Calculated properties

We ran HSE on a Co interstitial (Co_i) in baddeleyite-type HfO2 (charge +1, spin 1, about Ci symmetry, nucleus: Hf with 7 O at 2.03 to 2.27 Å, 4.7 Å from the atom with the most spin, mean of 2 alike) (remark: hardly checked against measurements for such a metal; the isotropic part lacks core polarization) and found that its ¹⁷⁷Hf Fermi contact hyperfine interaction is 1.23 MHz and its dipolar ¹⁷⁷Hf hyperfine coupling constant T (A∥ = a_iso + 2T) is 0.16 MHz.